Calculated properties

* GeSbF5 (P1): rev-vdW-DF2 mean atomic volume 15.6 A^3/atom
* (11-20)-oriented CeAgGe surface (P6_3mc, hexagonal), film 6.7 angstroms in thickness: PBEsol+SOC electron work function 3.69 eV
* (10-10)-oriented CaPtAl surface (P-62m, hexagonal), film 11.8 angstroms in thickness: MS1 electron work function 2.56 eV
* In3Ga3STe5 (Cm, monoclinic): HISS CBM effective mass 0.38 mₑ
* Hf2ZrSn2S10 (Cm), neutral Zr-on-Sn antisite (site 2 of 2), 30-atom cell: r²SCAN+rVV10 calculated largest eigenvalue gap in the neighborhood of the Fermi level 0.759 eV, calculated highest occupied to lowest unoccupied eigenvalue gap 0.759 eV
* Zr3Fe (Cmcm, orthorhombic): r²SCAN D(E) averaged from about 0.4 eV below to about 0.4 eV above E_F 1.178 states/eV per atom
* Mo2Ir3Si4 (Imm2, orthorhombic): r²SCAN D(E) averaged from about 0.4 eV below to about 0.4 eV above E_F 0.478 states/eV per atom
* (11-20)-oriented HfTi3As2P2 surface (P3m1, trigonal), film 7.1 angstroms in thickness: optB88-vdW (remark: doubtful) electron work function 4.42 eV
* Pd6Sn2P (P31m, trigonal), neutral interstitial carbon atom, periodic cell with 27 atoms: r²SCAN D(E) averaged from about 0.4 eV below to about 0.4 eV above E_F 0.335 states/eV per atom
* orthorhombic MnAl6: HSEsol D(E) averaged from about 0.4 eV below to about 0.4 eV above E_F 0.209 states/eV per atom
* Ba2NiP (R3m, rhombohedral): HSE D(E) averaged from about 0.4 eV below to about 0.4 eV above E_F 0.357 states/eV per atom
* ZrNbGa (I4/mmm): GGA-PBEsol softest optical mode frequency at q = 0 (negative if unstable) 97.62 cm⁻¹